We ran r²SCAN+D3(BJ) on ordered AgInSe0.5S0.5Te in C2 (remark: doubtful: it includes the strain energy of another functional's geometry) and found that its mixing energy relative to AgInSeTe and AgInSTe in the I212121 structure is -0.594 meV per atom.